Task: estimate the r2SCAN result for Mn2Pd9Ag in P4/mmm.
Answer: density of states at the Fermi energy 0.84 per eV per atom

Q: What does r2SCAN+rVV10 give for SeTe3 in No. 65?
A: The density of states at the Fermi energy is 0.57 per eV per atom.

Q: What does r2SCAN give for Fe2HfZr in No. 123?
A: The density of states at the Fermi energy is 0.37 per eV per atom.

Task: estimate the r2SCAN result for Nb6Zn7 in No. 166.
Answer: density of states at the Fermi energy 0.35 per eV per atom